Calculated properties

We ran RPBE on a 2D slab of MnBi2Se4 and found that its largest spin moment on one atom is 4.232 μB.
When ZrAlN2 (space group P-3m1, no. 164) is calculated with PET-OMat-S (machine-learned potential), the lowest optical phonon at the zone centre (negative if imaginary) is 146.1 cm⁻¹.
We ran SevenNet-l3i5 (machine-learned potential) on Ni2Si (space group Pnma) and found that its formation energy is -0.57 eV per atom. Experimentally, Ni2Si (Pnma) has a formation enthalpy of -144 kJ/mol (298 K).
When Fe2IrNi (space group P2/m, no. 10) is calculated with LDA (remark: not the ground state), the net magnetic moment is 1.08 μB per atom.